DFT results

formula; symmetry; functional; remark; dilute-limit residual resistivity increase per at.% of excess Lu, off-stoichiometry accommodated by Lu antisites on the Al sublattice [μΩ-cm]
cubic Al2Lu; Fd-3m, #227; RPBE + defect scattering theory; "not checked against measurements; this defect holds the excess only above a site fraction of about 1e-11 at 400 °C"; 35.1